Calculated properties

[DFT-HSE06] β-cristobalite silicon dioxide [I-42d]: computed VBM–CBM gap = 7.59 eV [expt.: SiO2 (phase not stated): band gap = 8.6 eV]
[SevenNet-l3i5 (machine-learned potential)] orthorhombic Bi4 Sb1 Y5 [Immm] (remark: without LO-TO splitting): highest-frequency Γ mode without LO–TO splitting = 149 cm-1
[PET-OMat-S (machine-learned potential)] Nb3Se4 [P63/m], (0001) surface, 6.9 Å film: surface energy γ = 0.87 J/m²
[AM05] Y3CTe [Cmcm]: DOS near E_F (about ±0.4 eV) = 0.781 states/eV per atom
[DFT-r2SCAN] rhombohedral Li7 O6 Ta1 [R3], Co incorporated on the Li sublattice (site 1 of 3), site fraction 1/14: ΔE_sub = 3.67 eV
[N12] rhombohedral Al1 Bi2 Ga1(11-20) surface [R3m], 6.7 Å thick: DOS near E_F (about ±0.2 eV) = 0.161 states/eV per atom
[SevenNet-l3i5 (machine-learned potential)] tetragonal Ge2 Pt2 Y1 [P4/nmm] (remark: doubtful: it relaxed to a cell whose proportions differ from the given one's by over 8%): G_VRH = 19.70 GPa, Hill-averaged Young's modulus = 56.18 GPa, elastic stiffness coefficient c11 = 136.4 GPa, elastic stiffness coefficient c12 = 114.2 GPa, elastic stiffness coefficient c13 = 120.0 GPa, elastic stiffness coefficient c33 = 173.8 GPa
[rev-vdW-DF2] β-iron disilicide: computed largest energy gap near the Fermi level = 0.716 eV, computed HOMO-LUMO energy gap ΔE_HL = 0.716 eV [expt.: band gap = 0.85 eV (orthorhombic β, 298 K, direct)]
[EV93] rhombohedral Cu1 Ni1 [R-3m]: DOS near E_F (about ±0.2 eV) = 1.077 states/eV per atom, average electron speed at the Fermi level = 2.771 10⁵ m/s, spin polarization near E_F = -64.58 %, maximum local spin moment = 0.467 μB
[OFR2] rhombohedral Cu2 Sb3(10-11) surface [R-3c], 11.2 Å thick: DOS near E_F (about ±0.2 eV) = 0.415 states/eV per atom
[DFT (LDA)] ScRuIn [P-62m], (10-10) surface, 10.9 Å film: work function Φ = 4.19 eV
[PBEsol+D3(BJ)] orthorhombic magnesium telluride (MgTe) [Imm2], neutral He interstitial, +0.5% biaxial (110) strain, 32-atom supercell, Mg-rich conditions (remark: doubtful: it includes the strain energy of another functional's geometry): formation energy E_f = 0.26 eV